The neutral point defect V$_\text{Cu}$ in KH$_3$Cu$_2$S$_2$O$_{10}$ (C2/m, no. 12) (36-atom host supercell, chemical potentials taken from the elemental phases) was studied in r2SCAN (remark: doubtful), where its E$_{form}$ equals 3.30 eV.

The neutral point defect Zn$_\text{Pd}$ in Mg$_3$PtPd$_2$Zn$_3$ (P$\bar{6}$2m, no. 189) (27-atom host supercell, chemical potentials taken from the elemental phases) was studied in rMS-RPBEl (remark: doubtful: it includes the strain energy of another functional's geometry), where its E$_{form}$ equals 1.19 eV.

Within HSE06, the neutral point defect V$_\text{F}$ (6-fold site) in Rb$_4$TlF$_5$ (I4, no. 79) (40-atom host supercell, chemical potentials taken from the elemental phases) is found to have an E$_{form}$ of 5.61 eV.

The neutral point defect V$_\text{Rb}$ in Rb$_2$MnF$_5$ (P4/mmm, no. 123) (32-atom host supercell, chemical potentials taken from the elemental phases) was studied in r2SCAN+rVV10, where its E$_{form}$ equals 4.74 eV.

Within r2SCAN+SOC, the neutral point defect V$_\text{Ta}$ (site 3 of 3) in Ta$_5$WC$_6$ (C2/m, no. 12) (36-atom host supercell, chemical potentials taken from the elemental phases) (remark: doubtful) is found to have an E$_{form}$ of 2.99 eV.

Within PBEsol, the neutral point defect V$_\text{Pd}$ (5-fold site) in LaPd$_2$GaGe (P4/nmm, no. 129) (30-atom host supercell, chemical potentials taken from the elemental phases) is found to have an E$_{form}$ of 1.90 eV.

Within PBEsol, the neutral point defect V$_\text{O}$ (site 1 of 4) in Sc$_3$GaO$_6$ (Cmc2$_1$, no. 36) (40-atom host supercell, chemical potentials taken from the elemental phases) is found to have an E$_{form}$ of 4.52 eV.

A neutral In vacancy (4-fold site) in CuBiIn4Se8 (R3m) (28-atom cell, from the pure elements) was studied in PBEsol, where its E$_{form}$ equals 2.50 eV.

Within r2SCAN, a neutral Ti-on-Ni antisite in TiRuNiAl (F-43m) (32-atom cell, from the pure elements) is found to have an E$_{form}$ of 0.75 eV.

Within SOGGA11, the neutral point defect V$_\text{Ti}$ in Ba$_3$HfTi$_2$O$_9$ (P$\bar{3}$m1, no. 164) (30-atom host supercell, chemical potentials taken from the elemental phases) (remark: doubtful: it includes the strain energy of another functional's geometry) is found to have an E$_{form}$ of 14.91 eV.

The neutral point defect C$_\text{N}$ in Zr$_2$Nb$_2$CN (P4mm, no. 99) (24-atom host supercell, chemical potentials taken from the elemental phases) was studied in PBEsol, where its E$_{form}$ equals 1.22 eV.

Within HSE06, a neutral Zn vacancy (6-fold site) in Zn4SnGeO8 (C2/m) (28-atom cell, from the pure elements) (remark: doubtful: it includes the strain energy of another functional's geometry) is found to have an E$_{form}$ of 6.66 eV.

Within PET-OMAD-S (machine-learned potential), a neutral As vacancy (8-fold site) in Ba2La4As3N2 (I4/mmm) (33-atom cell, from the pure elements) is found to have an E$_{form}$ of 3.70 eV.

The neutral point defect V$_\text{Gd}$ (20-fold site) in GdCo$_4$B (P6/mmm, no. 191) (36-atom host supercell, chemical potentials taken from the elemental phases) was studied in PBEsol, where its E$_{form}$ equals 4.09 eV.

Within SG4, the neutral point defect Al$_\text{i}$ in La$_2$CuAl$_3$ (P6$_3$/mmc, no. 194) (36-atom host supercell, chemical potentials taken from the elemental phases) (remark: doubtful: it includes the strain energy of another functional's geometry) is found to have an E$_{form}$ of 1.33 eV.

The neutral point defect V$_\text{Br}$ in Ca$_2$H$_3$Br (P$\bar{3}$m1, no. 164) (54-atom host supercell, chemical potentials taken from the elemental phases) was studied in MS2 (remark: doubtful: it includes the strain energy of another functional's geometry), where its E$_{form}$ equals 4.14 eV.

A neutral In vacancy (next to 2 As and 2 Sb) in In4PAs2Sb (P1) (32-atom cell, from the pure elements) was studied in LDA (remark: doubtful: it includes the strain energy of another functional's geometry), where its E$_{form}$ equals 2.65 eV.

Within OFR2, the neutral point defect V$_\text{Pt}$ (next to 3 Ga, 4 Pt and 4 Y) in Y$_2$Pt$_3$PdGa$_2$ (P3m1, no. 156) (32-atom host supercell, chemical potentials taken from the elemental phases) (remark: doubtful: it includes the strain energy of another functional's geometry) is found to have an E$_{form}$ of 1.74 eV.

The neutral point defect H$_\text{i}$ in BaMg$_2$Ag$_4$ (I4/mmm, no. 139) (28-atom host supercell, chemical potentials taken from the elemental phases) was studied in MACE-MPA-0 (machine-learned potential), where its E$_{form}$ equals 0.09 eV.

Within r2SCAN, the neutral point defect Be$_\text{i}$ in Be$_2$Zn$_3$SSe$_4$ (I$\bar{4}$m2, no. 119) (50-atom host supercell, chemical potentials taken from the elemental phases) is found to have an E$_{form}$ of 3.46 eV.

The neutral point defect Sn$_\text{Mg}$ (site 2 of 3) in Mg$_3$Sn$_5$O$_8$ (Pm, no. 6) (32-atom host supercell, chemical potentials taken from the elemental phases) was studied in PBEsol+D3(BJ) (remark: doubtful: it includes the strain energy of another functional's geometry), where its E$_{form}$ equals 4.00 eV.

The neutral point defect V$_\text{As}$ (site 1 of 2) in GaAl$_2$N$_2$As (P1, no. 1) (24-atom host supercell, chemical potentials taken from the elemental phases) was studied in PBEsol, where its E$_{form}$ equals 1.05 eV.

The neutral point defect V$_\text{Pd}$ (next to 10 Pd and 2 Ti) in TiPd$_8$ (I4/mmm, no. 139) (palladium-rich, 27 atoms/cell) was studied in PBEsol, where its E$_{form}$ equals 1.64 eV.

Within BEEF-vdW, a neutral Ni-on-Br antisite in CsNiC2N2Br (I4/mmm) (28-atom cell, from the pure elements) is found to have an E$_{form}$ of 4.98 eV.

The neutral point defect V$_\text{In}$ (4-fold site) in CdZnIn$_4$O$_8$ (R3m, no. 160) (28-atom host supercell, chemical potentials taken from the elemental phases) was studied in r2SCAN, where its E$_{form}$ equals 8.30 eV.

Within HSE06, a neutral Zn vacancy in TiPtNiZn (I-4m2) (32-atom cell, from the pure elements) (remark: doubtful: it includes the strain energy of another functional's geometry) is found to have an E$_{form}$ of 1.62 eV.

Within r2SCAN+SOC, the neutral point defect Mo$_\text{Zn}$ in MoZn$_3$ (Pm$\bar{3}$m, no. 221) (zinc-rich, 32 atoms/cell) is found to have an E$_{form}$ of 1.85 eV.

Within optB88-vdW, the neutral point defect Ag$_\text{i}$ in RuAgF$_6$ (R$\bar{3}$, no. 148) (32-atom host supercell, chemical potentials taken from the elemental phases) (remark: doubtful: it includes the strain energy of another functional's geometry) is found to have an E$_{form}$ of 0.36 eV.

Within HSE06, the neutral point defect V$_\text{Se}$ (site 3 of 7) in Sn$_2$Pt$_3$S$_3$Se$_7$ (P3m1, no. 156) (45-atom host supercell, chemical potentials taken from the elemental phases) (remark: doubtful: it includes the strain energy of another functional's geometry) is found to have an E$_{form}$ of 1.19 eV.

Within r2SCAN, the neutral point defect V$_\text{Cl}$ in Cs$_2$HfF$_4$Cl$_2$ (C2/m, no. 12) (36-atom host supercell, chemical potentials taken from the elemental phases) is found to have an E$_{form}$ of 4.61 eV.

Within PBEsol, a neutral Pt-on-Al antisite in MgPt2Al (P4/mmm) (32-atom cell, from the pure elements) is found to have an E$_{form}$ of 1.92 eV.

Within LDA, the neutral point defect V$_\text{P}$ (next to 3 Ga and 1 In) in InGa$_5$P$_3$As$_3$ (Pmm2, no. 25) (24-atom host supercell, chemical potentials taken from the elemental phases) (remark: doubtful: it includes the strain energy of another functional's geometry) is found to have an E$_{form}$ of 3.05 eV.